DFT results

Formula  Symmetry  Functional  Shear elastic modulus [GPa]  Tensile modulus [GPa]
Sc2TaOs3  Cmmm  r²SCAN  114  291
YZr2Ru3  P4/mmm  r²SCAN  77  199